First-principles data

Within GGA-PBEsol, MnIr₅ (space group Cmmm, orthorhombic) (remark: without LO-TO splitting) is found to have a highest Γ-point phonon frequency of 237 cm^-1.

Within GGA-PBEsol, Ir3Rh5 (space group P4/mmm) (remark: without LO-TO splitting) is found to have a highest Γ-point phonon frequency of 228 cm^-1.

Within GGA-PBEsol, Pd₃In₂As (space group Cmc2₁, orthorhombic) (remark: without LO-TO splitting) is found to have a highest Γ-point phonon frequency of 258 cm^-1.

Within PET-MAD-S 1.6 (machine-learned potential), TaNbSn (space group I4mm, tetragonal) (remark: without LO-TO splitting) is found to have a highest Γ-point phonon frequency of 197 cm^-1.